diamond cubic Si (Fd-3m), In on Si's site, charge 0, spin 1/2, about Cs symmetry, nucleus: Si with 4 Si at 2.35 to 2.36 Å, 3.71 Å from the atom with the most spin, mean of 2 alike
functional: PBEsol on HSE06 geometries
remark: the cell is far too small for this state
spin-up minus spin-down electron count in the atom's Voronoi cell: 0.021 electrons

4H-silicon carbide (P6_3mc), Y at the Si position (YSi), 4H polytype, charge 0, spin 1/2, on the quasi-cubic site of Si, about Cs symmetry, nucleus: C with 4 Si at 1.86 to 1.90 Å, 2.72 Å from the atom with the most spin, mean of 2 alike
functional: r2SCAN on HSE06 geometries
spin-up minus spin-down electron count in the atom's Voronoi cell: 0.059 electrons